First-principles data

1. Mo2LuCsO8 (P-3m1, #164): r²SCAN ΔE(VB1–VB2) 0.00 eV
2. AuZrHf2N (P4/mmm, #123): r²SCAN ε2^inter(0.5 eV) 2.9, ε2^inter(0.75 eV) 14, ε2^inter(1 eV) 23, ε2^inter(1.25 eV) 22, ε2^inter(1.5 eV) 16, ε2^inter(2 eV) 21
3. UTlS3 (Pm-3m, #221): r²SCAN+rVV10 volume per atom 28 Å³ per atom
4. Nb2HoCs3O8 (P-3m1, #164): r²SCAN (remark: 4f levels left out) calculated minimum direct band gap 5.09 eV
5. Ba3Pd6Al2 (Im-3m): r²SCAN electric field gradient Vzz at Ba 16.1 ×10²¹ V/m², Ba quadrupolar asymmetry parameter ηQ 0.00, magnitude of e²qQ/h at the Ba site 92.2 MHz, highest nuclear quadrupole resonance frequency of barium 46.1 MHz, electric field gradient Vzz at Pd 12.2 ×10²¹ V/m², Pd quadrupolar asymmetry parameter ηQ 0.29
6. Mo2AgEuO8 (I-4, #82): r²SCAN electric field gradient Vzz at Ag -3.29 ×10²¹ V/m², Ag quadrupolar asymmetry parameter ηQ 0.00
7. CuNiY (P-6m2, #187): r²SCAN width of the energy range where the principal components of Re ε differ in sign 0.00 eV, average imaginary part of the interband relative permittivity (800–2500 nm) 36
8. tetragonal PbO: r²SCAN+rVV10 shifted to the HSE06 gap refractive index for 589 nm light polarised normal to the c axis 2.60, refractive index at 589 nm for light polarized along c 2.49; vs observed: refractive index 2.665 (litharge, at 589 nm, in the basal plane), refractive index 2.535 (litharge, at 671 nm, along c, lithium line)